When PtTa3CeB4 (Imm2) is calculated with DFT (PBE), the volume is 13 Å³/atom.

We ran r2SCAN+rVV10 on VKOF3 (Amm2) and found that its largest local moment is 0.73 μ_B, its net magnetization is 0.00 T and its magnetic energy difference ΔE = E_other − EFM (lowest-energy other order) is -26 meV per magnetic atom.